compound  symmetry  case  theory  average volume per atom [A^3/atom]
C3 Cl2 K1 Sc2 Zr2  R-3m  -  r²SCAN+rVV10  16.1
stannite Cu2HgSiTe4  I-42m  -  GGA-PBEsol  27.3
Ir2Be2Zn  P4/mbm  -  r²SCAN  11.3
PdIn7V7O28(SO4)  P1  -  GGA-PBEsol  13.4
Br2 I4 Sn3  Fdd2  -  r²SCAN+rVV10  39.4
Ca3 Gd1 Li1 O16 Pd11  Cm  -  r²SCANh  11.8
Ag6 Bi1 C1 O11  R3m  -  r²SCAN+rVV10  13.0
In1 O5 Sc1 Ti1  Pnma  -  HSE06  11.6
B4 Rh4 Sm1  P4₂/nmc  -  r²SCAN  11.8
Mg1 Ni1 O6 Y2  P2₁/c  -  r²SCAN+U  10.7
As3 In3 Mg1 Te1  C2/m  -  GGA-PBEsol  29.1
Ta3WNi2N  I41/amd  -  r²SCAN  13.4
In1 O4 Pa1  C2/c  -  r²SCAN  12.9
I1 Y1  P-6m2  -  r²SCAN  29.4
Mo3 Os1 Pt2  Pmma  -  r²SCAN  15.0
Bi2 Hf2 Na1 Ta4  I4/mmm  -  r²SCAN  22.1
Ir1 La2  C2/m  spin polarization neglected  r²SCAN  31.9
Ge2 Ni2 Tm1  I4/mmm  -  r²SCAN  15.5
B5 Be1 Ta3  Amm2  -  r²SCAN  9.3
Ba24 F1 O31 Tc1 Zr3  P4mm  -  r²SCAN  20.9
Cu1 P2 Si1  I-42d  -  r²SCAN  17.7
La3IrO6  Ia-3  -  HSE06  16.1
Sm6WO12  R-3  -  r²SCAN  14.5
Na1 Sb1 Se3 Sr1  P1  -  r²SCAN+rVV10  28.4